First-principles data

GaAl2Sb3 in P3m1, (11-20) facet, 10.9 Å thick; DFT (PBE) (remark: doubtful: it includes the strain energy of another functional's geometry); surface formation energy: 0.5 J/m²